Computed values

We ran HSEsol on the (100) surface of SrSn2Te3 (Immm) (9.1 Å film) and found that its ionization potential is 4.47 eV.
When a (100)-oriented MgBa$_{2}$AsSb surface (Cmc2$_{1}$) (9.5 Å film) is calculated with SG4, the ionization potential is 3.40 eV.
We ran mBEEF on a (010)-oriented HgBa$_{2}$O$_{2}$Br$_{2}$ surface (C2/m) (4.2 Å film) and found that its ionization potential is 6.42 eV.
We ran r2SCAN meta-GGA on a (010)-oriented Mg$_{2}$RaS$_{3}$ surface (Immm) (7.8 Å film) and found that its ionization potential is 4.67 eV.
We ran GGA-PBEsol on a (001)-oriented alpha-cristobalite silica surface (P4$_{1}$2$_{1}$2) (8.8 Å film) and found that its ionization potential is 8.07 eV. As measured, SiO2 (amorphous) has an ionisation energy of 9.4 eV.
When the (100) surface of Cu2SiS3 (Cmc21) (16.2 Å film) is calculated with mBEEF, the ionization potential is 5.41 eV.
When a (11$\bar{2}$0)-oriented CuBa$_{2}$LiP$_{2}$ surface (P$\bar{6}$m2) (6.4 Å film) is calculated with r2SCAN+D3(BJ), the ionization potential is 3.04 eV.
When a (11$\bar{2}$0)-oriented ordered Hg$_{0.5}$Zn$_{0.5}$Se$_{0.5}$Te$_{0.5}$ surface (P3m1) (4.3 Å film) is calculated with HISS, the ionization potential is 6.31 eV.
When S substituting for Se (site 2 of 4) in a sheet of WMo2Se4Te2 (1 in 12) is calculated with GGA-PBEsol (remark: doubtful), the ionization potential is 5.39 eV.
When the (100) surface of CsBi2F7 (Cmmm) (14.5 Å film) is calculated with GGA-PBEsol, the ionization potential is 6.61 eV.
We ran r2SCAN meta-GGA on a (100)-oriented rubidium hydrosulfide surface (Cmcm) (9.8 Å film) and found that its ionization potential is 4.54 eV.
When the (11-20) surface of LiVSe2 (R3m) (16.8 Å film) is calculated with SCAN+rVV10, the ionization potential is 4.74 eV.